Calculations on BaCa2O5Si in P-42m with HSE06 hybrid DFT (remark: doubtful: it includes the strain energy of another functional's geometry) yield a mixing energy relative to Ba3SiO5 and Ca3SiO5 in the P-43m structure of 65.47 meV/atom.